Q: What does SCAN+rVV10 give for Li substituting for Pd (Li<sub>Pd</sub>) in ZnPd<sub>2</sub>Y<sub>3</sub> (#123) (1 in 8)?
A: The near-Fermi-level density of states (DOS, window half-width ≈ 0.4 eV) is 0.629 states/eV per atom.